Calculated properties

formula & space group & system & functional & remark & ΔE_sub [eV] \\
\hline
TaMo3Se8 & Pm & Bi substitutional on Mo (BiMo) (site 3 of 3), sublattice concentration 1/6 & BEEF-vdW & doubtful: it includes the strain energy of another functional's geometry & 3.61 \\